Simulation summary

cubic In4P3N in P-43m by DFT (PBE) -> density 4.998 g/cm³, mean distance to the nearest neighbour 2.380 Å, lattice constant a 5.730 Å, mean distance from P to its 4 nearest neighbours 2.558 Å, mean distance from N to its 4 nearest neighbours 2.274 Å